| compound | system | theory | remark | result |
|---|---|---|---|---|
| OH-covered bixbyite In2O3(111), bridging OH site density 3.4 per nm² | reaction O-H* + InMe3 → O-InMe2* + CH4 (first ligand exchange), lateral cell area of 1.78 nm² | transition-state theory on ωB97M-V//r2SCAN+rVV10 | r2SCAN+rVV10 missed its lab check on barriers | log10 of the rate constant in s⁻¹ from the adsorbed state at 100 °C 0.4; log10 of the rate constant in s⁻¹ from the adsorbed state at 200 °C 3.1; log10 of the rate constant in s⁻¹ from the adsorbed state at 300 °C 4.8; log10 of the rate constant in s⁻¹ from the adsorbed state at 400 °C 6.0 |
| single W atom on freestanding 1T-HfS2 monolayer with one S vacancy in the top S layer | - | rev-vdW-DF2 on r2SCAN+rVV10 geometries | not checked against measurements; assumes that the spin changes freely | permeation barrier through the sheet from the upper side, relative to the adsorption site where the atom lands 1.88 eV; activation energy for passing through the sheet from below, starting from the landing site 2.12 eV |
| Ba-doped SrTiO3 perovskite (3 Ba replacing Sr per 4 f.u.) | lowest arrangement found, (110) film clamped to the lattice of SrRuO3, space group Pmm2 | DFT (PBEsol) | not checked against measurements; for one orientation of the dopants | lowest optical phonon frequency at q = 0 (20-atom cell, no non-analytic correction) 99 1/cm; max. optical phonon freq. at Γ (20-atom cell, no NAC) 800 1/cm |
| gas-phase dissociation Si(NH2)(NMe2)3⁺ → Si(NMe2)3 + NH2⁺ | - | ωB97M-V//ωB97X-D3(BJ) | not checked against measurements | E_diss at 0 K 8.70 eV |
| reaction [Cu(H2O)6]²⁺ + C2H4NO2⁻ ⇌ [Cu(C2H4NO2)(H2O)4]⁺ + 2 H2O in aqueous solution | ligand, in any protonation state: glycinate | PBE0-D3(BJ)/SMD//B3LYP-D4 with 12 explicit outer waters | the same calculation in ωB97M-V/SMD missed its lab check; the method's mean absolute error on like measurements is 2.2 log units | base-10 logarithm of the binding constant K at 25 °C 11.9 |
| the gas-phase ion-pair formation e⁻ + Ti(OH) → Ti⁺ + OH⁻ + e⁻ | - | B2GP-PLYP-D3(BJ)//ωB97X-D3(BJ) | not checked against measurements; a ground state's spin is unsure | thermochemical threshold at 0 K 9.43 eV |
| gas-phase dissociative ionization e⁻ + SiF4(thf) → SiF4 + THF⁺ + 2 e⁻ | thf: tetrahydrofuran | PBE0-D3(BJ)//ωB97X-D3(BJ) | not checked against measurements | thermochemical threshold at 0 K 9.26 eV |
| the gas-phase reaction Zr(NMe2)3(OiPr) → Zr(NMe2)3(OH) + propene | - | PBE0-D3(BJ) | not checked against measurements | enthalpy of reaction at 298 K 80.0 kJ/mol; reaction entropy change at 298 K, 1 bar 195 J/(mol K) |
| In-Ga-Zn oxide (amorphous, 1:1:4 metal atomic ratio) | Zn atom (bonded to 4 O at 1.93 to 2.14 Å), defect-free quenched configuration #1 | DFT (r2SCAN) | such values missed their lab check; a learned potential made the glass | QCC C_Q for Zn-67 33.2 MHz; asymmetry parameter of the nuclear quadrupole interaction 0.69 |
| CH3OH* dissociation to CH3O* + H* at the (111) surface of platinum | - | rev-vdW-DF2 | not checked against measurements | energy of reaction with all species adsorbed separately 0.49 eV |
| an adlayer of CH3O on Al-terminated γ-TiAl(110) | 1.37 nm² cell | RPBE//rev-vdW-DF2 | not checked against measurements | mean formation energy per adsorbate at 0.7 per nm², referenced to CH4(g), H2O(g) and H2(g) 0.47 eV; mean formation energy per adsorbate at 2.9 per nm², referenced to CH4(g), H2O(g) and H2(g) 0.55 eV; mean formation energy per adsorbate at 4.4 per nm², referenced to CH4(g), H2O(g) and H2(g) 0.53 eV; mean formation energy per adsorbate at 8.8 per nm², referenced to CH4(g), H2O(g) and H2(g) 0.71 eV |
| L12 TaRh3 | at the r2SCAN equilibrium geometry | HSE06 + Boltzmann transport with a constant relaxation time | the same calculation in r2SCAN missed its lab check on Hall coefficients for a constant mean free path | ordinary low-field Hall coefficient RH at 295 K (negative for electrons) 3.20 ×10⁻¹⁰ m³/C |
| a-Al2O3 (7.2 OH/nm²) | bis(ethylcyclopentadienyl)ruthenium adsorbed on a full inhibitor layer of butylphosphonic acid (bound by BuPO3H2 + OH* → PC4H10O3* + H2O; 5.4 per nm²), less one molecule per cell,, surface cell area 1.11 nm², p = 10 Pa | transition-state theory on rev-vdW-DF2//r2SCAN+rVV10 | not checked against measurements; one patch of a glass that a learned potential made; the reference layer relaxed to a lower form; the slab has a lower form; with estimated vibrations | log10(equilibrium coverage) of the molecularly adsorbed species at 250 °C, as a fraction of sites and with reactions neglected -8.1 |
| loss of N2 from Mo(CO)2(N2) to give Mo(CO)2 in the gas phase | - | r2SCAN-D4//ωB97X-D3(BJ) | not checked against measurements; a ground state's spin is unsure | BDE(0 K) 1.51 eV |
| I* on Si-precovered, Ni/Si-terminated NiSi(111) (2.6 Si*/nm²) | lateral cell area: 1.16 nm² | r2SCAN+rVV10//rev-vdW-DF2 | the same calculation in rev-vdW-DF2 missed its lab check on clean surfaces | chemisorption or physisorption energy (negative if bound) -2.56 eV; coverage-induced change in adsorption energy from the clean surface (positive if weaker) 0.35 eV |
| a bilayer of H-MoSTe (S-Mo-Te from the bottom) on WSe2 midway between AbA BaB and AbA CbC stacking | sites lettered from the bottom, anions in capitals, strained to a common lattice | rev-vdW-DF2 | not checked against measurements; sensitive to the choice of valence shells | total energy referenced to the AbA BaB-stacked structure 19.92 meV per unit cell; interlayer separation measured between the facing planes of atoms 3.177 Å |